{"compound": "cesium vanadium trioxide", "space_group": "Pbcm", "method": "RPBE", "remark": "it relaxed far from the starting structure", "ΔEf [eV per atom]": -2.3}